| crystal | symmetry | case | functional | work function [eV] |
|---|---|---|---|---|
| Zr$_4$C$_3$P | R-3m, #166 | (11-20) surface, 8.4 Å thick | r²SCAN | 3.69 |
| PdAg$_2$GaF$_6$ | P-1, #2 | (110) surface, 6.5 Å thick | LDA | 6.95 |